First-principles data

Formula, Space group, Case, Theory, Remark, Result
K₂HOCl, P2₁/m, +1% axial strain in the [001] direction, PBEsol+D3, -, "energy relative to the unstrained cell 0.212 meV/atom; uniaxial stress, positive in tension 0.341 GPa"
GeSi₄C₄Sn, I4̄, -, PET-OMAD-S (machine-learned potential), -, energy of formation 0.2 eV per atom
YHfNi4Ga2, P-6m2, -, SOGGA, -, energy of formation -0.6 eV per atom
CdHgZn₂Se₄, Amm2, -, GGA-PBEsol, -, elastic Debye temperature 206.0 K
ScAlN2, I41/amd, -, HSE, -, lattice constant a 4.364 Å; lattice constant c 8.349 Å; density 4.176 g/cm³; mean distance to the nearest neighbour 2.033 Å; shortest distance from Sc to its first shell of neighbours 2.184 Å; longest distance from Sc to its first shell of neighbours 2.193 Å
Pd₂P, Fm3̄m, -, SG4, -, volume 15 Å³ per atom
Na₂MgGeTe₄, I4̄, -, r²SCAN, doubtful: it relaxed to a cell whose proportions differ from the given one's by over 8%, lowest optical phonon at the zone centre (negative if imaginary) 33.87 cm⁻¹; mean electronic relative permittivity 5.572; long-wavelength refractive index (mean over directions) 2.361
vanadium(II) selenide, P6̄m2, -, LAK, -, theoretical band gap 0.0 eV